Relaxed structures from a DFT study of As substituting for Si at the coincidence interface of C54 TiSi2(001) with N-terminated TiN(111)

They can include metastable forms and reference structures, such as a clean host or a free molecule. Learned potentials proposed many of the starting structures, and made any amorphous part.

A periodic cell (N76Si80Ti97), relaxed in r2SCAN with the first 59 atoms held:
253
Lattice="11.873 4.1324 0 2.3153 12.3972 0 0.3063 0.0938 21.0042" pbc="T T T"
Ti 1.578 0.713 17.341
Ti 7.681 5.336 17.333
Ti 9.275 7.725 17.336
Ti 6.421 7.929 17.324
Ti 3.5 8.15 17.324
Ti 5.175 10.5 17.3
Ti 6.746 12.921 17.267
Ti 6.043 2.951 17.36
Ti 3.167 3.127 17.389
Ti 10.599 5.1 17.385
Ti 4.798 5.538 17.368
Ti 1.856 5.755 17.435
Ti 12.162 7.48 17.368
Ti 10.864 10.109 17.398
Ti 7.993 10.312 17.367
Ti 2.295 10.737 17.427
Ti 12.488 12.507 17.434
Ti 9.603 12.75 17.401
Ti 11.27 15.127 17.386
N 4.554 2.164 18.408
N 10.671 6.753 18.432
N 7.794 7.007 18.414
N 2.052 7.411 18.446
N 1.678 2.338 18.463
N 6.182 4.607 18.523
N 6.521 9.55 18.486
N 5.36 12.186 18.52
N 9.073 4.479 18.644
N 9.327 9.389 18.632
N 3.772 9.729 18.599
N 10.901 11.841 18.568
N 8.017 12.063 18.587
N 9.78 14.42 18.577
N 14.333 16.489 18.624
N 12.162 9.112 18.674
N 12.675 14.261 18.685
N 3.288 4.793 19.037
N 4.884 7.175 19.005
Ti 4.228 11.303 19.947
Si 6.691 12.444 19.869
Si 4.202 8.616 19.964
Ti 9.151 11.1 19.983
Si 9.044 5.598 20.117
Ti 6.818 7.095 20.14
Ti 11.35 15.359 20.13
Si 1.913 1.937 20.195
Ti 4.386 2.995 20.168
Si 6.701 4.378 20.225
Si 4.327 5.831 20.167
Ti 11.506 7.205 20.189
Si 9.211 8.439 20.199
Si 6.61 9.917 20.213
Si 9.079 14.273 20.209
Si 11.72 4.642 20.271
Ti 1.909 7.104 20.342
Si 11.635 9.757 20.302
Si 11.436 12.152 20.262
Si 13.279 13.705 20.264
Si 2.072 4.324 20.4
Ti 2.781 9.048 1.194
Si 7.547 11.793 1.198
Ti 5.231 13.232 1.171
Ti 9.965 4.933 1.275
Ti 5.218 4.98 1.295
Si 5.18 7.698 1.296
Ti 7.579 9.05 1.251
Si 9.976 10.421 1.347
Si 5.188 10.546 1.258
Si 2.741 11.757 1.262
Ti 9.925 13.183 1.269
Si 12.332 14.657 1.344
Si 5.262 2.248 1.387
Si 0.538 2.264 1.4
Si 7.541 3.528 1.365
Si 2.888 3.594 1.388
Si 2.917 6.317 1.368
Si 7.672 6.343 1.363
Si 9.933 7.648 1.375
Ti 12.389 9.08 1.458
Si 12.264 11.757 1.51
Ti 0.453 0.792 3.416
Si 2.801 2.182 3.386
Si 2.771 7.687 3.443
Ti 5.189 9.103 3.395
Si 2.862 10.468 3.393
Si 7.604 10.474 3.375
Si 5.186 11.846 3.36
Ti 7.556 13.18 3.408
Si 5.149 3.559 3.485
Si 9.866 3.566 3.481
Ti 7.559 4.935 3.505
Ti 2.827 4.954 3.521
Si 9.961 6.34 3.461
Si 5.237 6.371 3.458
Si 12.299 7.649 3.533
Si 7.587 7.672 3.457
Ti 9.982 9.049 3.495
Si 9.934 11.783 3.481
Ti 12.301 13.24 3.518
Si 9.937 14.601 3.491
Si 12.387 10.488 3.585
Si 4.045 1.716 5.362
Si 3.974 12.413 5.4
Si 11.033 5.474 5.496
Si 6.364 8.315 5.465
Si 3.97 9.78 5.536
Si 8.789 9.862 5.485
Ti 6.407 11.193 5.531
Si 1.579 5.484 5.649
Si 6.272 5.566 5.617
Ti 4.021 7.11 5.629
Si 1.795 8.554 5.595
Si 8.749 12.558 5.604
Ti 13.482 15.25 5.573
Ti 1.595 2.82 5.665
Ti 6.345 2.9 5.713
Si 3.975 4.288 5.737
Si 8.758 4.268 5.654
Ti 8.782 7 5.666
Si 11.203 8.451 5.651
Ti 11.151 11.082 5.746
Si 11.061 13.851 5.681
Si 7.665 8.951 7.326
Si 5.469 13.249 7.258
Si 10.867 6.902 7.473
Si 13.245 11.323 7.542
Si 11.037 4.164 7.646
Ti 6.291 6.976 7.712
Ti 8.845 11.06 7.716
Ti 3.855 11.307 7.652
Si 2.317 4.037 7.811
Si 4.678 8.902 7.816
Si 11.051 12.538 7.826
Si 8.827 13.738 7.816
Ti 11.049 15.257 7.837
Si 4.629 2.862 7.86
Si 6.551 4.423 7.911
Si 8.652 5.594 7.881
Si 3.651 6.172 7.886
Si 13.385 14.057 7.868
Si 11.272 9.603 8.028
Si 6.264 11.05 8.04
Si 1.076 1.533 8.236
Si 8.151 7.163 9.535
Si 9.414 9.181 9.491
Si 3.252 9.697 9.533
Ti 10.524 5.139 9.93
Ti 1.885 5.775 9.859
Ti 12.156 7.538 9.877
Si 5.829 8.176 9.868
Si 7.562 10.767 9.933
Ti 6.103 2.916 10.022
Ti 3.193 3.054 10.02
Ti 4.953 5.532 9.99
Si 3.879 12.176 10.008
Ti 12.556 12.607 9.959
Ti 9.677 12.664 9.997
Si 11.321 15.164 10.28
N 6.596 9.519 10.838
N 3.336 4.83 11.023
N 4.59 2.209 11.149
N 12.012 4.174 11.072
N 10.73 6.758 11.093
N 5.007 7.232 11.12
N 2.001 7.422 11.093
N 12.336 9.152 11.132
N 8.121 11.912 11.137
N 1.694 2.477 11.174
N 9.137 4.298 11.205
N 6.223 4.573 11.171
N 7.854 6.968 11.242
N 9.441 9.384 11.235
N 3.615 9.795 11.243
N 11.04 11.819 11.156
N 5.153 12.197 11.195
N 12.559 14.215 11.202
N 9.844 14.393 11.166
Ti 3.079 1.483 12.319
Ti 9.265 6.03 12.32
Ti 3.369 6.507 12.268
Ti 10.858 8.411 12.3
Ti 12.349 10.821 12.306
Ti 8.216 13.654 12.337
Ti 7.54 3.685 12.413
Ti 4.668 3.914 12.409
Ti 1.87 4.137 12.369
Ti 12.148 5.849 12.357
Ti 6.357 6.219 12.382
Ti 7.948 8.638 12.386
Ti 4.995 8.867 12.394
Ti 2.122 9.044 12.353
Ti 9.578 11.033 12.38
Ti 6.58 11.309 12.361
Ti 3.726 11.458 12.467
Ti 11.108 13.427 12.486
Ti 12.84 15.803 12.458
N 1.575 0.761 13.644
N 6.062 2.929 13.624
N 3.18 3.154 13.635
N 10.605 5.104 13.616
N 7.722 5.316 13.632
N 4.792 5.554 13.615
N 1.92 5.779 13.618
N 12.202 7.515 13.611
N 9.319 7.705 13.601
N 6.419 7.923 13.594
N 3.52 8.133 13.604
N 10.914 10.088 13.637
N 8.019 10.314 13.586
N 5.145 10.519 13.614
N 12.511 12.477 13.646
N 9.618 12.71 13.643
N 6.745 12.935 13.607
N 2.261 10.714 13.674
N 11.281 15.11 13.675
Ti 4.566 2.221 14.85
Ti 7.779 6.975 14.846
Ti 4.924 7.188 14.836
Ti 8.15 11.959 14.834
Ti 5.247 12.185 14.838
Ti 1.68 2.438 14.879
Ti 11.934 4.155 14.922
Ti 9.082 4.375 14.881
Ti 6.184 4.589 14.919
Ti 3.313 4.828 14.904
Ti 10.675 6.762 14.867
Ti 2.035 7.4 14.913
Ti 12.292 9.165 14.882
Ti 9.407 9.386 14.86
Ti 6.52 9.58 14.855
Ti 3.641 9.818 14.872
Ti 11.025 11.768 14.938
Ti 12.659 14.153 14.917
Ti 9.775 14.384 14.893
N 3.062 1.488 16.08
N 7.577 3.648 16.125
N 4.669 3.878 16.127
N 1.801 4.101 16.137
N 12.07 5.822 16.115
N 9.19 6.045 16.119
N 6.275 6.251 16.114
N 3.406 6.47 16.148
N 10.791 8.455 16.111
N 7.895 8.65 16.081
N 5.025 8.84 16.077
N 9.503 11.054 16.148
N 6.646 11.248 16.053
N 3.771 11.459 16.13
N 8.261 13.667 16.084
N 2.138 9.073 16.155
N 12.4 10.826 16.168
N 11.133 13.447 16.159
N 12.774 15.818 16.157

A periodic cell (AsN76Si79Ti97), relaxed in r2SCAN with the first 59 atoms held:
253
Lattice="11.873 4.1324 0 2.3153 12.3972 0 0.3063 0.0938 21.0042" pbc="T T T"
Ti 1.578 0.713 17.341
Ti 7.681 5.336 17.333
Ti 9.275 7.725 17.336
Ti 6.421 7.929 17.324
Ti 3.5 8.15 17.324
Ti 5.175 10.5 17.3
Ti 6.746 12.921 17.267
Ti 6.043 2.951 17.36
Ti 3.167 3.127 17.389
Ti 10.599 5.1 17.385
Ti 4.798 5.538 17.368
Ti 1.856 5.755 17.435
Ti 12.162 7.48 17.368
Ti 10.864 10.109 17.398
Ti 7.993 10.312 17.367
Ti 2.295 10.737 17.427
Ti 12.488 12.507 17.434
Ti 9.603 12.75 17.401
Ti 11.27 15.127 17.386
N 4.554 2.164 18.408
N 10.671 6.753 18.432
N 7.794 7.007 18.414
N 2.052 7.411 18.446
N 1.678 2.338 18.463
N 6.182 4.607 18.523
N 6.521 9.55 18.486
N 5.36 12.186 18.52
N 9.073 4.479 18.644
N 9.327 9.389 18.632
N 3.772 9.729 18.599
N 10.901 11.841 18.568
N 8.017 12.063 18.587
N 9.78 14.42 18.577
N 14.333 16.489 18.624
N 12.162 9.112 18.674
N 12.675 14.261 18.685
N 3.288 4.793 19.037
N 4.884 7.175 19.005
Ti 4.228 11.303 19.947
Si 6.691 12.444 19.869
Si 4.202 8.616 19.964
Ti 9.151 11.1 19.983
Si 9.044 5.598 20.117
Ti 6.818 7.095 20.14
Ti 11.35 15.359 20.13
Si 1.913 1.937 20.195
Ti 4.386 2.995 20.168
Si 6.701 4.378 20.225
Si 4.327 5.831 20.167
Ti 11.506 7.205 20.189
Si 9.211 8.439 20.199
Si 6.61 9.917 20.213
Si 9.079 14.273 20.209
Si 11.72 4.642 20.271
Ti 1.909 7.104 20.342
Si 11.635 9.757 20.302
Si 11.436 12.152 20.262
Si 13.279 13.705 20.264
Si 2.072 4.324 20.4
Ti 2.795 9.05 1.202
Si 7.561 11.795 1.222
Ti 5.239 13.219 1.178
Ti 9.98 4.925 1.293
Ti 5.233 4.974 1.287
Si 5.198 7.695 1.303
Ti 7.589 9.046 1.253
Si 5.211 10.548 1.271
Si 2.757 11.751 1.277
Ti 9.938 13.177 1.27
Si 0.551 2.245 1.402
Si 5.275 2.196 1.373
Si 7.557 3.522 1.372
Si 2.899 3.564 1.368
Si 2.931 6.331 1.352
Si 7.689 6.339 1.364
Si 9.941 7.636 1.388
Ti 12.404 9.081 1.445
Si 9.985 10.414 1.357
Si 12.351 14.646 1.358
Si 12.282 11.771 1.514
Ti 0.518 0.783 3.44
Si 2.91 2.174 3.403
Si 5.253 3.517 3.421
Ti 2.872 4.939 3.435
Ti 5.235 9.09 3.397
Si 2.909 10.446 3.438
Si 7.638 10.46 3.378
Si 5.189 11.819 3.381
Si 9.938 3.544 3.511
Ti 7.625 4.929 3.514
Si 10.037 6.332 3.493
Si 5.284 6.358 3.463
Si 7.624 7.649 3.454
Si 12.328 7.65 3.5
Si 2.828 7.672 3.457
Ti 10.028 9.036 3.515
Si 9.98 11.776 3.487
Ti 7.582 13.173 3.466
Si 10.002 14.585 3.492
Si 12.404 10.487 3.565
Ti 12.373 13.217 3.556
Ti 1.699 2.858 5.547
Si 4.115 4.177 5.48
Si 6.416 8.337 5.495
Si 8.787 9.815 5.501
Ti 6.448 11.124 5.537
Si 4.07 12.49 5.495
Si 4.019 1.599 5.554
Si 11.143 5.448 5.562
Si 6.322 5.535 5.637
Si 1.699 5.602 5.56
Si 4.018 9.713 5.579
Si 8.831 12.535 5.606
Ti 13.54 15.207 5.636
Ti 6.408 2.851 5.685
Si 8.839 4.246 5.663
Ti 4.049 6.942 5.68
Ti 8.83 6.976 5.682
Si 1.839 8.43 5.696
Si 11.314 8.425 5.691
Si 11.114 13.853 5.694
Ti 11.175 11.066 5.759
Si 3.197 4.962 7.521
Si 8.081 8.729 7.455
Si 5.644 9.471 7.503
Si 2.609 1.402 7.585
Si 10.916 6.746 7.577
Ti 6.37 7.004 7.716
Ti 8.843 11.068 7.719
Ti 3.993 11.314 7.675
Si 12.973 11.322 7.705
Si 4.707 2.917 7.786
Si 11.22 4.145 7.75
Si 10.991 12.58 7.837
Si 8.821 13.752 7.823
Ti 11.121 15.26 7.846
Si 1.376 3.514 7.913
Si 6.61 4.417 7.887
Si 8.697 5.562 7.901
Si 11.226 9.572 8.002
Si 6.43 11.797 8.011
Si 13.509 14.021 7.95
As 3.791 7.203 8.326
Si 9.43 9.239 9.517
Si 3.679 9.622 9.475
Si 8.121 7.154 9.559
Ti 1.852 5.808 9.814
Si 5.72 8.293 9.843
Ti 3.149 3.122 9.914
Ti 4.929 5.545 9.937
Si 7.475 10.839 9.892
Ti 6.082 2.93 10.017
Ti 10.458 5.113 9.959
Ti 12.045 7.593 10.025
Si 3.854 12.211 9.98
Ti 12.482 12.606 9.996
Ti 9.642 12.674 10.014
Si 11.304 15.163 10.286
N 6.591 9.577 10.848
N 3.311 4.861 10.993
N 4.546 2.232 11.096
N 1.648 2.484 11.107
N 11.993 4.197 11.056
N 6.199 4.593 11.149
N 5.016 7.235 11.135
N 1.961 7.439 11.084
N 8.102 11.93 11.133
N 9.099 4.3 11.221
N 10.669 6.735 11.156
N 12.297 9.177 11.151
N 3.589 9.811 11.232
N 11.012 11.83 11.159
N 5.125 12.219 11.192
N 12.538 14.222 11.212
N 9.82 14.407 11.167
N 7.842 6.984 11.258
N 9.427 9.394 11.253
Ti 3.056 1.513 12.276
Ti 3.352 6.521 12.252
Ti 2.113 9.066 12.33
Ti 12.334 10.82 12.32
Ti 6.56 11.323 12.348
Ti 8.181 13.671 12.322
Ti 7.513 3.696 12.411
Ti 4.642 3.924 12.385
Ti 1.857 4.142 12.355
Ti 12.123 5.852 12.369
Ti 9.236 6.032 12.357
Ti 6.328 6.226 12.362
Ti 10.813 8.422 12.359
Ti 7.925 8.659 12.375
Ti 4.987 8.878 12.411
Ti 9.556 11.05 12.39
Ti 3.708 11.468 12.446
Ti 11.084 13.442 12.501
Ti 12.821 15.807 12.463
N 1.565 0.769 13.636
N 6.038 2.94 13.615
N 3.163 3.16 13.619
N 10.593 5.107 13.628
N 7.695 5.32 13.641
N 4.777 5.561 13.603
N 1.907 5.785 13.61
N 12.194 7.521 13.618
N 9.294 7.712 13.62
N 6.407 7.929 13.597
N 3.505 8.138 13.596
N 7.998 10.326 13.588
N 5.131 10.532 13.61
N 12.498 12.489 13.645
N 9.596 12.723 13.643
N 6.723 12.95 13.593
N 10.896 10.104 13.651
N 2.252 10.719 13.67
N 11.265 15.119 13.677
Ti 4.547 2.232 14.836
Ti 7.764 6.984 14.848
Ti 4.91 7.192 14.834
Ti 8.138 11.97 14.834
Ti 5.237 12.194 14.828
Ti 1.673 2.445 14.875
Ti 11.924 4.159 14.919
Ti 9.074 4.377 14.885
Ti 6.169 4.595 14.918
Ti 3.298 4.834 14.884
Ti 10.67 6.767 14.88
Ti 2.025 7.407 14.909
Ti 12.283 9.172 14.883
Ti 9.394 9.395 14.866
Ti 6.508 9.591 14.859
Ti 3.631 9.821 14.866
Ti 11.013 11.777 14.944
Ti 12.651 14.161 14.918
Ti 9.758 14.392 14.888
N 3.056 1.491 16.078
N 7.568 3.652 16.124
N 4.658 3.883 16.124
N 1.797 4.104 16.134
N 12.069 5.823 16.115
N 9.183 6.047 16.12
N 6.267 6.254 16.114
N 3.399 6.47 16.145
N 10.786 8.46 16.114
N 7.889 8.654 16.083
N 5.019 8.844 16.075
N 9.495 11.06 16.148
N 6.639 11.254 16.052
N 3.767 11.461 16.128
N 8.251 13.674 16.081
N 2.133 9.076 16.153
N 12.395 10.832 16.166
N 11.125 13.453 16.158
N 12.77 15.821 16.159

A periodic cell (N76Si80Ti97), relaxed in r2SCAN with the first 59 atoms held:
253
Lattice="11.873 4.1324 0 2.3153 12.3972 0 0.3063 0.0938 21.0042" pbc="T T T"
Ti 1.578 0.713 17.341
Ti 7.681 5.336 17.333
Ti 9.275 7.725 17.336
Ti 6.421 7.929 17.324
Ti 3.5 8.15 17.324
Ti 5.175 10.5 17.3
Ti 6.746 12.921 17.267
Ti 6.043 2.951 17.36
Ti 3.167 3.127 17.389
Ti 10.599 5.1 17.385
Ti 4.798 5.538 17.368
Ti 1.856 5.755 17.435
Ti 12.162 7.48 17.368
Ti 10.864 10.109 17.398
Ti 7.993 10.312 17.367
Ti 2.295 10.737 17.427
Ti 12.488 12.507 17.434
Ti 9.603 12.75 17.401
Ti 11.27 15.127 17.386
N 4.554 2.164 18.408
N 10.671 6.753 18.432
N 7.794 7.007 18.414
N 2.052 7.411 18.446
N 1.678 2.338 18.463
N 6.182 4.607 18.523
N 6.521 9.55 18.486
N 5.36 12.186 18.52
N 9.073 4.479 18.644
N 9.327 9.389 18.632
N 3.772 9.729 18.599
N 10.901 11.841 18.568
N 8.017 12.063 18.587
N 9.78 14.42 18.577
N 14.333 16.489 18.624
N 12.162 9.112 18.674
N 12.675 14.261 18.685
N 3.288 4.793 19.037
N 4.884 7.175 19.005
Ti 4.228 11.303 19.947
Si 6.691 12.444 19.869
Si 4.202 8.616 19.964
Ti 9.151 11.1 19.983
Si 9.044 5.598 20.117
Ti 6.818 7.095 20.14
Ti 11.35 15.359 20.13
Si 1.913 1.937 20.195
Ti 4.386 2.995 20.168
Si 6.701 4.378 20.225
Si 4.327 5.831 20.167
Ti 11.506 7.205 20.189
Si 9.211 8.439 20.199
Si 6.61 9.917 20.213
Si 9.079 14.273 20.209
Si 11.72 4.642 20.271
Ti 1.909 7.104 20.342
Si 11.635 9.757 20.302
Si 11.436 12.152 20.262
Si 13.279 13.705 20.264
Si 2.072 4.324 20.4
Ti 2.785 9.046 1.208
Si 7.551 11.802 1.225
Ti 5.233 13.224 1.184
Ti 9.97 4.927 1.287
Ti 5.224 4.98 1.301
Si 5.186 7.694 1.307
Ti 7.581 9.05 1.254
Si 5.205 10.554 1.271
Si 2.752 11.757 1.269
Ti 9.93 13.18 1.273
Si 5.267 2.213 1.386
Si 0.544 2.25 1.402
Si 7.546 3.524 1.372
Si 2.891 3.575 1.382
Si 2.927 6.33 1.367
Si 7.673 6.338 1.364
Si 9.933 7.635 1.383
Ti 12.395 9.083 1.45
Si 9.977 10.419 1.351
Si 12.341 14.65 1.353
Si 12.273 11.761 1.514
Ti 0.493 0.785 3.434
Si 2.882 2.179 3.414
Si 7.599 7.653 3.444
Ti 5.206 9.097 3.399
Si 2.872 10.469 3.411
Si 7.607 10.466 3.385
Si 5.173 11.823 3.389
Si 5.203 3.533 3.454
Si 9.902 3.552 3.501
Ti 2.836 4.947 3.479
Ti 7.586 4.934 3.515
Si 9.991 6.327 3.486
Si 5.232 6.375 3.495
Si 2.8 7.67 3.489
Si 12.298 7.657 3.5
Ti 9.991 9.04 3.497
Si 9.952 11.776 3.482
Ti 7.555 13.185 3.474
Ti 12.336 13.224 3.537
Si 9.97 14.59 3.496
Si 12.402 10.488 3.581
Si 11.109 5.463 5.543
Si 6.383 8.303 5.468
Si 3.974 9.781 5.541
Si 8.786 9.84 5.485
Si 4.051 12.51 5.492
Si 3.987 1.609 5.574
Ti 1.627 2.828 5.558
Si 4.041 4.181 5.558
Si 1.611 5.48 5.616
Si 6.294 5.538 5.635
Si 1.822 8.545 5.649
Ti 6.417 11.092 5.567
Si 8.795 12.534 5.601
Ti 13.513 15.245 5.62
Ti 6.387 2.86 5.694
Si 8.806 4.26 5.657
Ti 8.784 6.997 5.678
Si 11.211 8.426 5.67
Ti 11.157 11.067 5.741
Si 11.097 13.849 5.694
Ti 3.997 7.013 5.78
Si 7.835 8.882 7.372
Si 11.025 6.806 7.535
Si 5.348 9.323 7.533
Si 13.224 11.264 7.545
Si 2.591 1.443 7.614
Si 11.196 4.183 7.727
Si 3.565 5.089 7.731
Ti 6.317 6.982 7.725
Ti 8.864 11.081 7.713
Ti 3.969 11.346 7.682
Si 4.734 2.849 7.802
Si 11.092 12.531 7.829
Si 8.887 13.732 7.809
Ti 11.112 15.27 7.838
Si 1.549 3.709 7.887
Si 6.615 4.416 7.907
Si 8.713 5.588 7.885
Si 13.454 14.085 7.931
Si 11.22 9.616 7.993
Si 6.401 11.73 8.015
Si 3.76 7.386 8.48
Si 3.519 9.623 9.445
Si 8.153 7.16 9.543
Si 9.403 9.218 9.496
Ti 1.895 5.789 9.824
Ti 3.188 3.122 9.917
Ti 4.934 5.551 9.935
Si 5.804 8.21 9.863
Si 7.493 10.832 9.883
Ti 6.11 2.919 10.027
Ti 10.482 5.107 9.959
Ti 12.095 7.581 9.997
Si 3.876 12.216 9.985
Ti 12.526 12.592 9.98
Ti 9.681 12.658 9.998
Si 11.321 15.151 10.278
N 6.593 9.558 10.82
N 3.326 4.851 11.018
N 4.568 2.225 11.103
N 1.67 2.477 11.095
N 12.006 4.192 11.056
N 10.691 6.736 11.13
N 1.98 7.425 11.105
N 12.315 9.162 11.139
N 8.12 11.922 11.126
N 9.117 4.291 11.212
N 6.213 4.576 11.157
N 7.853 6.973 11.247
N 5.032 7.244 11.154
N 9.438 9.389 11.24
N 3.61 9.799 11.2
N 11.038 11.819 11.155
N 5.142 12.212 11.194
N 12.555 14.209 11.203
N 9.838 14.393 11.163
Ti 3.07 1.509 12.276
Ti 9.25 6.03 12.346
Ti 3.367 6.514 12.268
Ti 10.826 8.413 12.339
Ti 2.124 9.055 12.33
Ti 12.346 10.807 12.311
Ti 6.573 11.319 12.347
Ti 8.198 13.661 12.323
Ti 7.534 3.685 12.413
Ti 4.656 3.919 12.388
Ti 1.863 4.133 12.363
Ti 12.137 5.846 12.363
Ti 6.341 6.211 12.359
Ti 7.937 8.649 12.373
Ti 4.992 8.882 12.394
Ti 9.568 11.04 12.381
Ti 3.716 11.464 12.442
Ti 11.1 13.431 12.494
Ti 12.833 15.801 12.459
N 1.574 0.765 13.633
N 6.05 2.933 13.614
N 3.174 3.154 13.619
N 10.602 5.103 13.622
N 7.708 5.317 13.638
N 4.789 5.555 13.606
N 1.916 5.778 13.611
N 12.2 7.516 13.613
N 9.304 7.708 13.611
N 6.417 7.926 13.593
N 3.516 8.137 13.595
N 10.905 10.096 13.646
N 8.009 10.321 13.582
N 5.141 10.527 13.606
N 12.509 12.482 13.643
N 9.609 12.716 13.639
N 6.734 12.943 13.592
N 2.261 10.713 13.666
N 11.275 15.112 13.676
Ti 4.556 2.226 14.838
Ti 7.774 6.979 14.848
Ti 4.92 7.191 14.832
Ti 8.148 11.965 14.831
Ti 5.243 12.189 14.824
Ti 1.68 2.44 14.873
Ti 11.931 4.155 14.916
Ti 9.082 4.374 14.882
Ti 6.178 4.591 14.917
Ti 3.306 4.828 14.888
Ti 10.678 6.766 14.873
Ti 2.032 7.402 14.908
Ti 12.289 9.168 14.883
Ti 9.4 9.39 14.861
Ti 6.517 9.59 14.859
Ti 3.64 9.818 14.862
Ti 11.02 11.773 14.941
Ti 12.658 14.161 14.916
Ti 9.766 14.386 14.888
N 3.059 1.489 16.077
N 7.574 3.65 16.123
N 4.664 3.88 16.124
N 1.8 4.101 16.133
N 12.071 5.821 16.114
N 9.188 6.045 16.119
N 6.271 6.252 16.113
N 3.403 6.469 16.145
N 10.789 8.457 16.113
N 7.893 8.652 16.08
N 5.023 8.843 16.074
N 9.5 11.057 16.147
N 6.643 11.254 16.051
N 3.771 11.46 16.126
N 8.256 13.671 16.081
N 2.138 9.075 16.151
N 12.399 10.829 16.166
N 11.131 13.45 16.157
N 12.774 15.819 16.159
